Computed values

HSE06 hybrid DFT run on MoP (P3m1), Sn substituting for Mo, 1 in 18 finished: density of states within about 0.4 eV of the Fermi level = 0.327 states/eV per atom
optB88-vdW run on monoclinic indium vanadate (C2/m), substitutional zirconium on the indium site (site 2 of 2), sublattice concentration 1/4 (remark: doubtful: it includes the strain energy of another functional's geometry) finished: substitution energy = -5.0 eV
HSE06 hybrid DFT run on monoclinic ScIn3Al3N7 (Cm) finished: theoretical band gap = 2.3 eV
rev-vdW-DF2 run on AlGeTe3 (Cmc21) finished: formation energy = -0.2 eV/atom
DFT (PBEsol) run on (010)-oriented monoclinic PdAu6In2 surface (C2/m), thickness t = 4.1 Å (remark: doubtful: the cells may differ in a second way, such as a distortion that only some of them made, so their differences needn't come from the stated change) finished: work function = 4.6 eV
r2SCAN meta-GGA run on orthorhombic Hg2Zn5Se7 (Imm2), substitutional aluminum on the mercury site, sublattice concentration 1/4 finished: substitution energy = -0.4 eV
r²SCAN+rVV10 run on (11-20)-oriented hexagonal Sr2Zn2GeSn surface (P-6m2), thickness t = 6.7 Å finished: work function = 3.8 eV
DFT (PBEsol) run on Zr2TiVC4 (R3m) finished: density of states within about 0.4 eV of the Fermi level = 0.290 states/eV per atom
r2SCAN meta-GGA run on tetragonal LaIr2Ga2 (I4/mmm), substitutional lead on the gallium site, sublattice concentration 1/10 finished: density of states within about 0.4 eV of the Fermi level = 0.429 states/eV per atom
r2SCAN meta-GGA run on rhombohedral Tl2MnSnCl6 (R-3) (remark: not the ground state) finished: magnetic moment = 0.5 μB/atom
MACE-MPA-0 (machine-learned potential) run on monoclinic In5Ga3P6As2 (Pm), neutral phosphorus monovacancy (site 1 of 6), 32-atom simulation cell, with respect to the elemental phases finished: formation energy = 1.7 eV
HISS run on SnB2O3F2 (P31m), sheet, 1 layer finished: theoretical smallest direct gap = 5.594 eV
DFT (PBEsol) run on monoclinic Y4SnTe4 (C2/m) finished: density of states within about 0.4 eV of the Fermi level = 0.187 states/eV per atom, shear modulus (Hill average) = 25.41 GPa, Young's modulus (Hill average) = 62.66 GPa, Poisson's ratio (Hill average) = 0.233
HSE06 hybrid DFT run on MgCo4Ga3 (R-3m) (remark: doubtful: it includes the strain energy of another functional's geometry) finished: formation energy = 0.0 eV/atom
r2SCAN meta-GGA run on (10-10)-oriented rhombohedral Sc4Ag2InAl surface (R-3m), thickness t = 5.6 Å finished: work function = 3.7 eV
r²SCAN+rVV10 run on monoclinic Hf2Ti3VN6 (Pm), neutral antisite hafnium on the titanium sublattice (site 2 of 3), 24-atom simulation cell finished: density of states within about 0.4 eV of the Fermi level = 0.368 states/eV per atom, spin polarisation near the Fermi level = 7.19 %, net spin moment of the cell = 4.299 μB, largest spin moment on one atom = 1.843 μB